DFT results

When a surface Co atom (bonded to 7 Si, and to Si of the adsorbate; 0.5 Å below the adsorbate-free surface's top heavy atom; one of 2 alike) beside reacted Si2H6 (split into SiH3 (on Co) and SiH3 (on Co and Si)) on clean CoSi2(111) surface with Si–Co–Si trilayer termination (coverage 0.91 × 10¹⁴ cm⁻²) is calculated with RPBE ΔSCF on r2SCAN+rVV10 geometries (remark: its lab check passed, but had no case like this; its calibration, in a metal, may not carry over; other products may be lower), the Co 2p3/2 BE (vs. E_F, one-point calibration to experiment) is 778.59 eV.